Simulation summary

DD-RSH-CAM predicts that substitutional Re on the Sn site in rutile SnO2 in P42/mnm, no. 136 has an emission FWHM at 300 K for hole capture in charge state +1 of 0.67 eV.

HSE06 on r2SCAN geometries predicts that an O atom (bonded to 1 Ga and 3 Zn; 3.68 Å from the defect) at interstitial H (charge -1; as a hydroxyl; nearest metals Zn at 2.4 Å, Zn at 2.4 Å, Zn at 2.4 Å, Ga at 2.9 Å and Zn at 2.9 Å) in a-GaZnO (Ga:Zn = 1:5) (remark: such values missed their lab check; a learned potential made the glass; metals trap two of the electrons, and in HSE06 such forms are almost never as stable as charge +1) has a ¹⁷O quadrupole coupling C_Q (eQV_zz/h) of 3.41 MHz.